Calculated properties

PET-OMat-S (machine-learned potential) run on intermetallic Ba2IrCu (#160), neutral Cu on the Ir site, 28-atom cell, from the pure elements finished: E_f = 0.17 eV